Calculated properties

Crystal, Symmetry, Case, Method, Theoretical density [g/cm^3], Average distance from each atom to its closest neighbor [Å], min. Cd–1NN distance [Å], Longest center-to-vertex distance in the Cd coordination polyhedron [Å], Volume change [%]
Bi2CdS4, No. 122, at 8 GPa, PBE, 7.650, 2.667, 2.636, 2.636, -24.44